Task: estimate the transition-state theory on PBE0-D3(BJ) result for the gas-phase reaction Cu(NEt2) → CuH + EtN=CHMe (remark: not checked against measurements).
Answer: log10 of the first-order rate coefficient at the high-pressure limit, in s⁻¹, at 200 °C -2.2, log10 of the first-order rate coefficient at the high-pressure limit, in s⁻¹, at 300 °C 0.5 and log10 of the first-order rate coefficient at the high-pressure limit, in s⁻¹, at 400 °C 2.4

Q: What does transition-state theory on ωB97M-V//PBE0-D3(BJ) give for the gas-phase reaction Zn(OEt)2 → ZnH(OEt) + MeCHO (remark: not checked against measurements)?
A: The log10 of the first-order rate coefficient at the high-pressure limit, in s⁻¹, at 200 °C is -3.1, the log10 of the first-order rate coefficient at the high-pressure limit, in s⁻¹, at 300 °C is -0.2 and the log10 of the first-order rate coefficient at the high-pressure limit, in s⁻¹, at 400 °C is 1.8.